First-principles data

PET-OMAD-S (machine-learned potential) gives the ZrWGe₂Si₂(010) surface (Amm2, orthorhombic) (9.5 Å thick) a surface energy of 1.53 J/m2.
DFT-LDA gives the (11-20) surface of WP (P-6m2) (4.8 Å film) (remark: doubtful: it includes the strain energy of another functional's geometry) a surface energy of 2.62 J/m2.
SevenNet-0 (machine-learned potential) gives the MgMnGe(001) surface (P4/nmm, tetragonal) (6.4 Å thick) a surface energy of 0.31 J/m2.
GGA-PBEsol predicts that the ZrTa₂C₃(101̄0) surface (P3̄m1, trigonal) (8.3 Å thick) has a surface energy of 3.94 J/m2.